r²SCAN run on Zr₄SnC₂S (space group P6̄m2, no. 187) finished: Zr 4d orbital occupancy per atom = 2.9, barycentre of the filled part of the Zr 4d band referenced to the Fermi energy = -3.18 eV, Sn 5s orbital occupancy per atom = 1.5, barycentre of the filled part of the Sn 5s band referenced to the Fermi energy = -7.62 eV, Sn 5p orbital occupancy per atom = 2.8, barycentre of the filled part of the Sn 5p band referenced to the Fermi energy = -2.94 eV
r²SCAN run on Ba₂Ag₃Sn (space group Fmmm, no. 69) finished: Sn 5p orbital occupancy per atom = 3.8, barycentre of the filled part of the Sn 5p band referenced to the Fermi energy = -1.40 eV
r²SCAN run on BiSc₂MoO₈ (space group Cmmm, no. 65) finished: Bi 6s orbital occupancy per atom = 1.4, barycentre of the filled part of the Bi 6s band referenced to the Fermi energy = -8.80 eV, Bi 6p orbital occupancy per atom = 1.1, barycentre of the filled part of the Bi 6p band referenced to the Fermi energy = -5.07 eV, Sc 3d orbital occupancy per atom = 1.1, barycentre of the filled part of the Sc 3d band referenced to the Fermi energy = -3.66 eV
r²SCAN run on BaPd₂AsP (space group I4/mmm, no. 139) finished: As 4p orbital occupancy per atom = 3.9, barycentre of the filled part of the As 4p band referenced to the Fermi energy = -3.20 eV, P 3p orbital occupancy per atom = 3.8, barycentre of the filled part of the P 3p band referenced to the Fermi energy = -3.55 eV
r2SCAN+rVV10 run on VOF3 (space group Cm) finished: V 3d orbital occupancy per atom = 2.7, centroid of the occupied V 3d PDOS (E_VBM = 0) = -3.23 eV, O 2p orbital occupancy per atom = 4.5, centroid of the occupied O 2p PDOS (E_VBM = 0) = -1.78 eV, F 2p orbital occupancy per atom = 5.4, centroid of the occupied F 2p PDOS (E_VBM = 0) = -2.36 eV
r²SCAN run on stannite-type Cu₂CoSiS₄ finished: Cu 3d orbital occupancy per atom = 9.7, centroid of the occupied Cu 3d PDOS (E_VBM = 0) = -2.11 eV, Co 3d orbital occupancy per atom = 7.5, centroid of the occupied Co 3d PDOS (E_VBM = 0) = -2.98 eV, Si 3p orbital occupancy per atom = 2.2, S 3p orbital occupancy per atom = 4.8
r²SCAN run on HfZr₂Au₄Sn₄ (space group I4̄2m, no. 121) finished: Sn 5s orbital occupancy per atom = 1.5, centroid of the occupied Sn 5s PDOS (E_VBM = 0) = -7.54 eV, Sn 5p orbital occupancy per atom = 3.1, centroid of the occupied Sn 5p PDOS (E_VBM = 0) = -2.67 eV
r2SCAN+rVV10 run on SnSb₃Te₆ (space group Cm, no. 8) finished: Te 5s orbital occupancy per atom = 1.9, barycentre of the filled part of the Te 5s band referenced to the Fermi energy = -11.14 eV, Te 5p orbital occupancy per atom = 4.2, barycentre of the filled part of the Te 5p band referenced to the Fermi energy = -2.64 eV
r²SCAN run on V₆NiRu (space group Pm3̄, no. 200) finished: V 3d orbital occupancy per atom = 4.0, barycentre of the filled part of the V 3d band referenced to the Fermi energy = -1.76 eV, Ni 3d orbital occupancy per atom = 8.7, barycentre of the filled part of the Ni 3d band referenced to the Fermi energy = -2.65 eV, Ru 4d orbital occupancy per atom = 7.3, barycentre of the filled part of the Ru 4d band referenced to the Fermi energy = -3.18 eV
r2SCAN+rVV10 run on CdGaF₅·7H₂O (space group P1̄, no. 2) finished: O 2p orbital occupancy per atom = 5.1, centroid of the occupied O 2p PDOS (E_VBM = 0) = -3.22 eV, H 1s orbital occupancy per atom = 0.3, centroid of the occupied H 1s PDOS (E_VBM = 0) = -6.32 eV, F 2p orbital occupancy per atom = 5.6, centroid of the occupied F 2p PDOS (E_VBM = 0) = -2.39 eV
r2SCAN+rVV10 run on AgTa2Se2S4 (space group C2/m) finished: Ag 4d orbital occupancy per atom = 9.6, barycentre of the filled part of the Ag 4d band referenced to the Fermi energy = -5.03 eV, Ta 5d orbital occupancy per atom = 3.7, Se 4p orbital occupancy per atom = 4.4, barycentre of the filled part of the Se 4p band referenced to the Fermi energy = -3.10 eV, S 3p orbital occupancy per atom = 4.5
r2SCAN+U+rVV10 run on CsCa₃Cu₄Cl₁₂ (space group R32, no. 155) finished: Cs 5p orbital occupancy per atom = 6.0, barycentre of the filled part of the Cs 5p band referenced to the Fermi energy = -6.95 eV, Cu 3d orbital occupancy per atom = 9.7, barycentre of the filled part of the Cu 3d band referenced to the Fermi energy = -1.88 eV, Cl 3p orbital occupancy per atom = 5.7, barycentre of the filled part of the Cl 3p band referenced to the Fermi energy = -2.83 eV
r²SCAN run on HfPd₈Ga₂ (space group C2/m, no. 12) finished: Hf 5d orbital occupancy per atom = 2.6, barycentre of the filled part of the Hf 5d band referenced to the Fermi energy = -3.21 eV, Pd 4d orbital occupancy per atom = 9.3, barycentre of the filled part of the Pd 4d band referenced to the Fermi energy = -3.01 eV, Ga 4s orbital occupancy per atom = 1.1, barycentre of the filled part of the Ga 4s band referenced to the Fermi energy = -7.08 eV
r2SCAN+rVV10 run on NaCdAcBr6 (space group P-31c) finished: Cd 4d orbital occupancy per atom = 10, centroid of the occupied Cd 4d PDOS (E_VBM = 0) = -6.91 eV, Ac 6d orbital occupancy per atom = 1.6, Ac 5f orbital occupancy per atom = 0.4, centroid of the occupied Ac 5f PDOS (E_VBM = 0) = -0.95 eV, Br 4p orbital occupancy per atom = 5.5
r²SCAN run on Zn₂Al (space group P3̄m1, no. 164) finished: Zn 3d orbital occupancy per atom = 10, barycentre of the filled part of the Zn 3d band referenced to the Fermi energy = -7.95 eV, Al 3p orbital occupancy per atom = 2.7, barycentre of the filled part of the Al 3p band referenced to the Fermi energy = -4.65 eV
r²SCAN run on Co2NiP (space group I-4) finished: Co 3d orbital occupancy per atom = 7.8, barycentre of the filled part of the Co 3d band referenced to the Fermi energy = -2.58 eV, Ni 3d orbital occupancy per atom = 8.9, barycentre of the filled part of the Ni 3d band referenced to the Fermi energy = -2.32 eV, P 3p orbital occupancy per atom = 3.8, barycentre of the filled part of the P 3p band referenced to the Fermi energy = -6.14 eV
r²SCAN run on Ba6In2N (space group Fm-3m) finished: N 2p orbital occupancy per atom = 4.7, barycentre of the filled part of the N 2p band referenced to the Fermi energy = -2.29 eV
r²SCAN run on HfRhPtAu (space group I4̄m2, no. 119) finished: Au 5d orbital occupancy per atom = 9.6, barycentre of the filled part of the Au 5d band referenced to the Fermi energy = -5.01 eV
r2SCAN+U run on Ba₂MgFe₂B₂P₄O₁₈ (space group P1̄, no. 2) finished: P 3p orbital occupancy per atom = 1.1, centroid of the occupied P 3p PDOS (E_VBM = 0) = -7.16 eV, O 2p orbital occupancy per atom = 5.0, centroid of the occupied O 2p PDOS (E_VBM = 0) = -4.78 eV
r2SCAN+rVV10 run on CmBr₃·6H₂O (space group P2/c, no. 13) finished: H 1s orbital occupancy per atom = 0.4, centroid of the occupied H 1s PDOS (E_VBM = 0) = -6.85 eV, Br 4p orbital occupancy per atom = 5.5, centroid of the occupied Br 4p PDOS (E_VBM = 0) = -0.62 eV
r²SCAN run on HfZr3Zn4 (space group P4/mmm) finished: Hf 5d orbital occupancy per atom = 3.6, barycentre of the filled part of the Hf 5d band referenced to the Fermi energy = -1.98 eV, Zr 4d orbital occupancy per atom = 3.5, barycentre of the filled part of the Zr 4d band referenced to the Fermi energy = -1.72 eV, Zn 3d orbital occupancy per atom = 9.9, barycentre of the filled part of the Zn 3d band referenced to the Fermi energy = -7.33 eV
r²SCAN run on PdCu₂AgAu (space group C2/m, no. 12) finished: Pd 4d orbital occupancy per atom = 9.5, barycentre of the filled part of the Pd 4d band referenced to the Fermi energy = -2.54 eV, Cu 3d orbital occupancy per atom = 9.8, barycentre of the filled part of the Cu 3d band referenced to the Fermi energy = -2.41 eV, Ag 4d orbital occupancy per atom = 9.8, barycentre of the filled part of the Ag 4d band referenced to the Fermi energy = -4.95 eV
r2SCAN+rVV10 run on C₃H₁₂N₁₂O₂ (space group P1̄, no. 2) finished: C 2p orbital occupancy per atom = 2.3, centroid of the occupied C 2p PDOS (E_VBM = 0) = -5.80 eV, H 1s orbital occupancy per atom = 0.5, centroid of the occupied H 1s PDOS (E_VBM = 0) = -6.55 eV, O 2p orbital occupancy per atom = 4.5, centroid of the occupied O 2p PDOS (E_VBM = 0) = -2.95 eV
r²SCAN run on Nb₁₁Co₄Ir₉ (space group Cmmm, no. 65) finished: Nb 4d orbital occupancy per atom = 4.2, barycentre of the filled part of the Nb 4d band referenced to the Fermi energy = -3.03 eV, Co 3d orbital occupancy per atom = 7.8, barycentre of the filled part of the Co 3d band referenced to the Fermi energy = -2.31 eV, Ir 5d orbital occupancy per atom = 7.9, barycentre of the filled part of the Ir 5d band referenced to the Fermi energy = -3.46 eV